| crystal | space group | functional | calculated lowest direct bandgap [eV] |
|---|---|---|---|
| sulvanite Cu3NbTe4 | P-43m | DFT-HSE06 | 2.03 |